Simulation summary

Within HSE06-D3(BJ)//r2SCAN+rVV10, the reaction Hf(NH3)2* + 4 F* → Hf vacancy + HfF4(NH3)2(g) at a top Hf atom (originally bonded to 6 F) on HfF₄(100) slab (A = 1.52 nm² per surface cell) (remark: not checked against measurements) is found to have a desorption energy of the etching product of 4.03 eV.